Simulation summary

Q: What does LDA give for wurtzite BN?
A: The energy relative to the P63/mmc structure is -47.49 meV/atom.